Simulation summary

dissociative electron capture by gaseous CoCl(CO)₂ to give Co(CO)₂⁻ and atomic chlorine
functional: r2SCAN-D4//ωB97X-D3(BJ)
remark: not checked against measurements; a ground state's spin is unsure
thermodynamic threshold energy at 0 K: 2.86 eV

the gas-phase dissociative ionization e⁻ + MoBr2(CO)3 → MoBr2(CO)2⁺ + CO + 2 e⁻
functional: B2GP-PLYP-D3(BJ)//ωB97X-D3(BJ)
remark: not checked against measurements; a ground state's spin is unsure
thermodynamic threshold energy at 0 K: 9.38 eV

the aqueous cleavage of the Si-O bond of Si(CH3)2F-OSiH3 (a cluster model of a low-k organosilicate) by HF with H3O⁺, 3 further explicit waters, etchant at 1 mol/L, its parts already together, direct path with no adduct
functional: PBE0-D3(BJ)/SMD//B3LYP-D4
remark: this method missed its lab check
Gibbs free energy of the reactant complex relative to the separated reactants at 25 °C: 27.7 kJ mol⁻¹
G(TS) − G(separated reactants) for Si–F bond making, Si–O bond breaking and 3 H transfers at 25 °C: 92.4 kJ mol⁻¹
Gibbs free energy change from the separated reactants to the product complex at 25 °C: 22.4 kJ mol⁻¹

InGaZnO₄ (amorphous), Zn atom (bonded to 3 O and 1 H; to 4 O without the defect; 1.77 Å from the defect) at interstitial H (charge -1; as H on metal; nearest metals Ga at 1.6 Å, Zn at 1.8 Å, Zn at 2.9 Å, Zn at 3.2 Å and Zn at 3.3 Å)
functional: r2SCAN
remark: such values missed their lab check; a learned potential made the glass; the structure isn't a minimum in HSE06; usually not the lowest form at this charge
QCC C_Q for Zn-67: 35.6 MHz
asymmetry parameter of the nuclear quadrupole interaction: 0.40

MoO₂Br₂ + BH₃ → MoH(O)(BH₂O)Br₂ (addition, gas phase)
functional: ωB97X-D3(BJ)
relative entropy ΔS of the singlet TS in step 2 of 2 at 298 K and 1 bar (separated reactants as zero): -143.2 J/(mol K)
zero-point vibrational energy (ZPVE) of the transition state relative to the separated reactants for singlet step 2 of 2: 9.9 kJ mol⁻¹

cubic Y2O3 (Ia-3), Ga on Y's site, on the 8a site with 6 O neighbours at a mean 2.28 Å
functional: HSE06
remark: a charge may not be stable; the host's gap may be too narrow
(+4/+3) level relative to the valence band maximum: 0.10 eV
(+4/+3) level's depth below the conduction band minimum: 5.55 eV

fluorinated (0001)-oriented alpha-phase Al₂O₃, fluorine areal density 10.2×10¹⁴ cm⁻², reaction AlH* + F* + H2(g) → AlH2* + HF(g) at a top Al atom (originally bonded to 3 F and 3 O), with surface reconstruction, 1.37 nm² surface cell
functional: r2SCAN+rVV10
remark: not checked against measurements; a state may be metastable; the starting site has a lower form; the surface has many rebuilt forms, and lower ones may exist
energy change on ligand uptake: 2.91 eV

electron-impact ion-pair formation from gas-phase HfHCl₃ giving HfHCl₂⁺ and Cl⁻
functional: PBE0-D3(BJ)//ωB97X-D3(BJ)
remark: not checked against measurements
thermodynamic threshold energy at 0 K: 9.38 eV

Cl-terminated Si₀.₅Ge₀.₅(100)-(2×1) with one Cl per dimer atom, etch step (*Ge)SiCl3 + *Ge-Cl → *Ge-*Ge + SiCl4(g), where the two that stay were already bonded before the step (SiCl4 leaving, with a neighbour's Cl; once the site has reacted with 2 HCl), at the Si atom initially coordinated to three Cl at 2.03, 2.03 and 2.04 Å and one Ge at 2.43 Å, breaking the 2.43 Å bond, 1.22 nm² supercell
functional: r2SCAN+rVV10
remark: not checked against measurements; includes the strain of a crowded layer; one random arrangement of the alloy
reaction energy (to the separated products, at the best site found): 0.51 eV

the reaction H2* + O* → OH* + H* on Mo/Si-terminated tetragonal MoSi2(110)
functional: RPBE//rev-vdW-DF2
activation energy relative to the separately adsorbed reactants: 1.04 eV

S segregated at the Σ3 (112)[11̄0] symmetric tilt grain boundary in fcc Cu, solute coverage of one atom per 0.63 nm²
functional: r2SCAN
remark: only its sign was checked against measurements
change in Griffith work of interfacial separation per solute atom (Rice-Wang, negative if embrittling), solute at the energetically preferred site on either fracture surface: -2.09 eV
ΔW_sep (solute at its lowest-energy fracture-surface site): -0.53 J/m²

gaseous SnCl2(NMe2)⁺, cation of: dichloro(dimethylamido)tin
functional: ωB97M-V//ωB97X-D3(BJ)
spin multiplicity of the ground state: 1

RhCl(CO)₂·HN(CH₃)₂ adduct preceding gas-phase protolysis to Rh(N(CH₃)₂)(CO)₂ and HCl, in the singlet electronic state
functional: PW6B95-D3(BJ)//ωB97X-D3(BJ)
remark: not checked against measurements
298 K enthalpy referenced to the isolated reactants: -162.0 kJ mol⁻¹

isolated system of one neutral cobalt atom and one neutral zirconium atom, lowest-energy state found, zero impact parameter, as a function of c.m. collision energy
functional: scalar-relativistic r2SCAN
remark: not checked against measurements; r2SCAN's free Co atom has a configuration that isn't the lowest in CCSD(T); r2SCAN's free Zr atom has a configuration that isn't the lowest in CCSD(T)
minimum approach distance at an energy of 1 eV: 1.548 angstrom
minimum approach distance at an energy of 3 eV: 1.491 angstrom
minimum approach distance at an energy of 10 eV: 1.371 angstrom
minimum approach distance at an energy of 30 eV: 1.208 angstrom
minimum approach distance at an energy of 100 eV: 0.993 angstrom

vacuum-separated HfO₂ (011) slab containing 3 cation planes and constructed from the non-centrosymmetric orthorhombic structure (space group Pca2_1), polar axis: c, adsorbates: none, face labels: as-cut polarization
functional: r2SCAN+rVV10
remark: not checked against measurements
bulk energy difference ΔE, parent phase minus monoclinic (P21/c) phase: 44.8 meV per cation

fluorinated rutile SnO₂(110) with terminal and bridging F coverages of 4.7 and 4.7 nm⁻², surface Sn atom (bonded to 4 O and 2 F; 2.1 Å below the surface's top heavy atom; one of 6 alike)
functional: r2SCAN ΔSCF on r2SCAN+rVV10 geometries
remark: its lab check passed, but had no case like this
Sn 3d5/2 BE shift from the substrate signal: 0.66 eV
initial-state component of the Sn 3d5/2 binding energy shift with respect to the substrate line: 0.37 eV
final-state contribution to the Sn 3d5/2 core-level shift relative to the substrate peak: 0.29 eV